{"compound": "low-cristobalite SiO2(101) (single-silanol coverage: 4.9 nm⁻²)", "system": "band of the bend of OH bonded to Hf and Si (the higher in wavenumber of 2 such; one mode per cell) at the reacting site after the step Hf-O-H* + InMe3 → Hf-O-InMe2* + CH4 (earlier: HfCl4 binds at O-H and loses Cl as HCl, then H2O replaces the grafted group's Cl with OH, releasing HCl (three times)), 1.6 nm² cell", "method": "rev-vdW-DF2", "remark": "not checked against measurements; the product may have lower forms", "surface-normal component of the infrared intensity per cell [km/mol]": 33}